- clean bixbyite-type In2O3(111), etch step (*Cl)2(*O)2(*OH)InCl → the surface without it + InCl3(g) (InCl3 leaving; once the site has reacted with 3 HCl), 1.78 nm² cell: r²SCAN+rVV10 (remark: not checked against measurements; it's only for a move to another site; other bonds change too) reaction energy to the adsorbed products, before desorption 0.21 eV
- reaction Hf(NH3)CpCl3* → Hf(NH2)CpCl3* + H* on Hf/N-terminated HfN(100): harmonic transition-state theory on r²SCAN+rVV10//rev-vdW-DF2 (remark: the same calculation in rev-vdW-DF2 missed its lab check on barriers; an adsorbate's ring lies on the surface, and has nearly left its metal; the barrier may be far too high, as the path may not begin at the reactant's lowest pose) decadic logarithm of the forward rate coefficient in s⁻¹ at 200 °C -8.9, decadic logarithm of the forward rate coefficient in s⁻¹ at 300 °C -5.2, decadic logarithm of the forward rate coefficient in s⁻¹ at 400 °C -2.6
- Si0.5Ge0.5(100)-(2×1), with one H on each dimer atom, then modified (H replaced by Cl: 1.6 per nm²), recoil ejection of SiCl from the surface, kick along the outward normal to the group SiCl as a whole, which has 3 Si-Ge bonds to the surface and whose Si lies 1.94 Å below the highest atom, 1.22 nm² cell at 0 K, one trajectory after a recoil of 8.05 eV: r²SCAN molecular dynamics ΔE_pot at 10.32 fs 0.87 eV, ΔE_pot at 23.74 fs 2.80 eV, ΔE_pot at 36.57 fs 4.24 eV, ΔE_pot at 54.17 fs 5.18 eV, ΔE_pot at 73.97 fs 5.50 eV, ΔE_pot at 98.17 fs 5.83 eV
- IrSi (Pnma), F trapped at a vacancy of Ir: PBEsol on rescaled r²SCAN geometries (remark: not checked against measurements) base-10 logarithm of the number of vacancies per host atom needed to bind half of the fluorine atoms at 100 °C -32.3, base-10 logarithm of the number of vacancies per host atom needed to bind half of the fluorine atoms at 400 °C -18.0, base-10 logarithm of the number of vacancies per host atom needed to bind half of the fluorine atoms at 800 °C -11.3
- β-Ga2O3 (C2/m), Ir on Ga's site, on the Ga site with 6 O neighbours at a mean 2.00 Å, net spin 1 μB at charge +1 and 0 μB at charge 0: DD-r²SCAN (remark: the host also self-traps holes; such barriers missed their lab check, and real ones can be far lower) Marcus barrier for hole capture in charge state 0 1.34 eV
- gaseous PbH4, name: lead tetrahydride: binary-encounter-Bethe (BEB) theory on G0W0 levels//ωB97X-D3(BJ) (remark: not checked against measurements; too low, as an outer core shell is left out) incident electron energy at maximum ionization cross section 54 eV
- amorphous In-Zn-O with In:Zn = 5:1, In atom (bonded to 5 O; 2.88 Å from the defect) at an O vacancy holding two H (charge 0; as two H on metals; the missing O was bonded to 3 In; nearest metals In at 1.8 Å, In at 2.3 Å, In at 2.4 Å, In at 3.1 Å and In at 3.3 Å): LAK on r²SCAN geometries (remark: such values missed their lab check, which had only other elements; a learned potential made the glass) ¹¹⁵In nuclear quadrupole coupling constant (C_Q) -246 MHz
- vitreous InGaZnO4, reaction In-O + H2 → In-H + H-O of one molecule with one In-O bond, at one 2.09 Å bond picked for a low transition state, with the attacked In bonded to 5 O, and the leaving O to 1 Zn and 2 In at angles of 93° and 132° to the bond: r²SCAN+rVV10 (remark: this method missed its lab check on reaction energies; a learned potential made the glass; other bonds change too; the search is unsure in glasses with a metal; reducing the cations instead may be far more favourable; includes a lasting rearrangement of the glass) Gibbs free energy of reaction at 25 °C with each gas at 1 bar 0.59 eV, Gibbs free energy of reaction at 400 °C with each gas at 1 bar 1.07 eV, Gibbs free energy of reaction at 900 °C with each gas at 1 bar 1.70 eV
- pristine Mo(110), C atom (bonded to H, 2 C and Ru, and to Mo of the surface; C-C 1.43 to 1.50 Å, C-Ru 2.25 Å, C-surface Mo 2.55 Å) of intact adsorbed (benzene)(1,3-cyclohexadiene)ruthenium, coverage 0.89 per nm²: RPBE ΔSCF on r²SCAN+rVV10 geometries (remark: not checked against measurements; partly dissociated, with a bond stretched by over 18%) core-level C 1s binding-energy shift (relative to C bonded to H, 2 C and Ru in gaseous Ru(C6H6)(chd), a mean over 6 such atoms, after adding the adsorbate-free surface's work function) -1.37 eV
- AlTi (P4/mmm, No. 123), L10 structure, in shear on (111) along [1-10], other stresses relaxed: DFT (r2SCAN) small-strain shear modulus 62 GPa
- amorphous In-Ga-O with In:Ga = 2:1, Ga atom (bonded to 4 O; 3.03 Å from the defect) at interstitial H (charge -1; as a hydroxyl; nearest metals Ga at 2.6 Å, In at 2.7 Å, In at 2.7 Å, In at 2.8 Å and Ga at 3.0 Å): DFT (r2SCAN) (remark: such values missed their lab check; a learned potential made the glass; it may ionize in a larger cell; metals trap two of the electrons, and in HSE06 such forms are almost never as stable as charge +1; the sign means little, as η is near 1) ⁷¹Ga C_Q 9.0 MHz, electric field gradient asymmetry parameter 1
- cubic ZnS (F-43m) doped with In on 6.25% of the Zn sites (1.6×10²¹ cm⁻³), periodic array of neutral dopants, at the undoped r2SCAN lattice, no spin-orbit coupling: HSE06 on r²SCAN geometries (remark: not checked against measurements) ΔEV on doping (host-core aligned) 0.012 eV, Bloch character retained by the valence band edge 96 %, percentage contribution of indium to the valence band maximum (VBM) 0.8 %, valence band edge spin splitting (minority minus majority) 0.041 eV
- regular As-As bond with added NH near the interface of Al2O3 on As-terminated GaAs(001), 1.0 Å into the GaAs from interface 1, the upper As-terminated (001) face of GaAs against Al2O3: TASK (remark: one site in one model; a lower structure may be missing; the passivant doesn't stay bonded at the defect; includes a wider rearrangement of the stack; the same calculation in HSE06 missed its lab check) E(-1/-2) − EV, with EV of GaAs 0.06 eV
- Al3InAs4 (P-43m, No. 215), K(i), an ordered alloy, with the pure elements as reservoirs: hybrid DFT (HSE06) (remark: a lower state may be missing; not checked against measurements) defect formation energy at mid-gap 2.51 eV, preferred defect charge q with the electron chemical potential at mid-gap 1 e, formation energy (charge +1, Fermi level at VBM) 1.44 eV
- Fe_6 on hydroxylated m-HfO2(-111) (2.3 terminal and 2.3 bridging OH groups per nm²), lowest form found, unreacted with the surface: rev-vdW-DF2 (remark: the same calculation in r2SCAN+rVV10 missed its lab check; rests on an intact structure that is metastable against reacting with the surface) Eb = [n E_adatom/slab − E_cluster/slab − (n − 1) E_slab]/n 1.41 eV, E_(N−1) + E1 − EN (adsorbed clusters and isolated adatom) 1.69 eV, formation energy per atom relative to the bulk metal 1.81 eV, Eb = (E_slab + n E_atom − E_cluster/slab)/n 3.22 eV, dissociation energy into adsorbed 4-atom and 2-atom clusters 2.01 eV, dissociation energy into adsorbed 3-atom and 3-atom clusters 2.06 eV
- hydroxylated m-ZrO2(-111) slab with 4.5 bridge-bonded OH per nm² of surface, O atom (in C12H10Co2O6; bonded to C; one of 5 alike) of reacted dicobalt hexacarbonyl tert-butylacetylene (rearranged), coverage 0.75 per nm²: PBEsol ΔSCF on r²SCAN+rVV10 geometries (remark: not checked against measurements; other products may be lower; less sure, as electrons probably drifted into a level that the hole pulls down) core-level O 1s binding-energy shift (relative to O bonded to C in gaseous CCTBA) -0.81 eV
- AlH3 adsorbed on Al-terminated D023-ZrAl3(110): rev-vdW-DF2 zero-point energy change on adsorption (ΔZPE) 0.08 eV, total net Bader charge summed over the adsorbate atoms -1.09 e, adsorption-induced work function change at a coverage of one adsorbate per 1.47 nm² 0.21 eV, largest harmonic frequency of the adsorbed species 1836 cm^-1
- NH2 on the α-Al2O3(1-102) facet, hydroxylated with 4.1 terminal and 4.1 bridging OH per nm², coverage 0.82 per nm², intact: r²SCAN+rVV10 (remark: not checked against measurements) binding energy to the surface (negative if bound) -1.78 eV
- loss of one Cl atom from adsorbed AlCl3 to the surface, forming AlCl2* and Cl*, on Al-terminated Ni2Al3(10-11): harmonic transition-state theory on optB88-vdW//rev-vdW-DF2 (remark: the same calculation in rev-vdW-DF2 missed its lab check on barriers) decadic logarithm of the forward rate coefficient in s⁻¹ at 200 °C 7.8, decadic logarithm of the forward rate coefficient in s⁻¹ at 300 °C 8.7, decadic logarithm of the forward rate coefficient in s⁻¹ at 400 °C 9.4, log10 of the reverse rate constant in s⁻¹ at 300 °C, per site at unit coverages 9.2, log10 of the reactive sticking probability at 300 °C 0.0
- AlGaSb2 (P-4m2, No. 115), Mo(i), an ordered alloy: DD-RSH-CAM (remark: a lower state may be missing; this method missed its lab check on levels) zero-phonon transition energy for electron capture by the q = +1 defect 0.62 eV, Franck–Condon shift for electron capture at charge +1 0.13 eV, ⟨ħω⟩ (e⁻ capture, initial q = +1) 22 meV, lower limit on the Huang–Rhys factor for electron capture by a center of charge +1 5.7, classical barrier for electron capture by multiphonon emission at a center of charge +1 0.48 eV, emission peak energy for radiative electron capture in charge state +1 0.49 eV
- β-SiC, B(C), net spin 1 μB at charge 0 and 0 μB at charge -1: DFT (r2SCAN) ΔQ in the one-dimensional configuration coordinate diagram (0/-1) 0.71 amu^½ Å, maximum displacement of any atom between the q = 0 and q = -1 geometries 0.06 angstrom
- Si(100)-(2×1), with one OH and one H on each dimer, and every OH on the same side of the row, C atom (in a molecule with no bond to the surface; bonded to 2 H, C and S) of intact adsorbed HexSH, coverage 0.85 per nm²: r²SCAN+rVV10 (remark: the surface is metastable, as it has a lower form) bonded C–H distance 1.09 angstrom, d_C-C 1.52 angstrom, bonded C–S distance 1.83 angstrom, height above the topmost non-hydrogen atom of the adsorbate-free surface 2.8 angstrom
- amorphous In-Ga-Zn-O (In:Ga:Zn = 5:1:6), O atom (bonded to 3 In and 1 Zn at 2.11 to 2.19 Å), defect-free, quenched sample 5: HSE06 on r²SCAN geometries (remark: such values missed their lab check; a learned potential made the glass; the sign means little, as η is near 1) ¹⁷O quadrupolar coupling constant C_Q 2.32 MHz
- pristine RuAl(110), ordered monolayer of the carboxylic acid C12H22O2 (R-COOH → RCOO* + ½ H2, R = undec-10-enyl), 3.99 molecules per nm², 1 per cell: optB88-vdW on rev-vdW-DF2 geometries (remark: this kind of calculation missed its lab check; r2SCAN+rVV10's magnetism here may be an artefact; such changes were mostly too negative; noisy by about 0.05 eV) work function difference (coated minus uncoated) -1.13 eV
- hydroxylated α-cristobalite SiO2(101) (single silanols, 4.9 OH/nm²), band of the bend of OH bonded to Si (mixed with the motion of the slab's own bonds; Si-O stretch of OH bonded to Si; the lower in wavenumber of 2 such; 2 modes per cell) at the reacting site before the step O-HfCl3* + HCOOH → O-HfCl2(O2CH)* + HCl (earlier: HfCl4 binds at O-H and loses Cl as HCl), 1.6 nm² cell: r²SCAN+rVV10 (remark: not checked against measurements; less sure, as it couples to atoms that were held) out-of-plane IR intensity per cell 110 km/mol
- Si–N bond cleavage in Si(NHSiH3)2(NH2)-NHSiH3 (a silicon nitride cluster model) by HF2⁻ with NH4⁺ in aqueous solution, 3 further explicit waters, etchant at 1 mol/L, its parts already together, associative path: ωB97M-V/SMD//B3LYP-D4 (remark: this method missed its lab check; probably overstates the barrier, as another protonated group would leave first; ωB97M-V's Si-N barriers are far below those from measured etch rates) gas-phase electronic contribution to the activation free energy at 25 °C 26.9 kJ mol⁻¹, implicit solvation contribution to the free energy barrier at 25 °C 28.9 kJ mol⁻¹, ZPE correction to the activation free energy at 25 °C -11.1 kJ mol⁻¹, thermal correction to ΔH‡ at 25 °C (ZPE not included) -2.5 kJ mol⁻¹, -TΔS term in the Gibbs free energy barrier at 25 °C 5.2 kJ mol⁻¹
- reaction Ir(EtCp)(chd)(g) + 3/2 O3(g) → Ir(s) + cyclo[C(CHCH3)CHCHCHCH](g) + C6H6(g) + 3/2 O2(g) + 3/2 H2O(g), chd: 1,3-cyclohexadiene: optB88-vdW//rev-vdW-DF2 (remark: this method missed its lab check, putting depositions too far uphill) electronic reaction energy ΔEr -5.32 eV, Gibbs reaction energy at 200 °C, all gases at 1 bar each -7.36 eV, Gibbs reaction energy at 300 °C, all gases at 1 bar each -7.76 eV, Gibbs reaction energy at 400 °C, all gases at 1 bar each -8.16 eV
- Sn on Ta's site in amorphous Ta50Si20N30, mean over sites: RPBE on r²SCAN geometries (remark: not checked against measurements; a learned potential made the glass; sites were chosen for an easy hop of the host's atom) binding energy of the solute–V_Ta pair at neighbouring sites (positive = bound) 0.61 eV
- EtCpH/Rh(100), EtCpH: 1-ethylcyclopentadiene: detailed balance with unit sticking on optB88-vdW//rev-vdW-DF2 (remark: the same calculation in rev-vdW-DF2 missed its lab check on binding energies) log10 k_des(200 °C) in s⁻¹ -9.1, log10 k_des(300 °C) in s⁻¹ -4.2, log10 k_des(400 °C) in s⁻¹ -0.9
- amorphous In-Ga-Zn-O (In:Ga:Zn = 2:3:1), Ga atom (bonded to 4 O at 1.79 to 1.99 Å), defect-free, quenched sample 6: HSE06 on r²SCAN geometries (remark: such values missed their lab check; a learned potential made the glass; the sign means little, as η is near 1) ⁷¹Ga C_Q -20.3 MHz
- polar orthorhombic (Pca21) ZrO2 with Sc on 12.5% of the cation sites and W on 6.25% of the cation sites, stress-free, one quasi-random Zr26Sc4W2O64 cell: r²SCAN+rVV10 ECN of Sc 6.5, average bond distance of Sc to its bonded neighbors 2.154 angstrom, ECN of Zr 6.6, average bond distance of Zr to its bonded neighbors 2.139 angstrom, ECN of W 5.7, average bond distance of W to its bonded neighbors 1.938 angstrom
- amorphous Ga-Zn oxide (Ga:Zn = 1:1), O atom (bonded to 2 Ga and 2 Zn at 1.84 to 2.41 Å), defect-free, quenched sample 8: DFT (r2SCAN) (remark: such values missed their lab check; a learned potential made the glass) ¹⁷O quadrupolar coupling constant C_Q 4.59 MHz, electric field gradient asymmetry parameter 0.62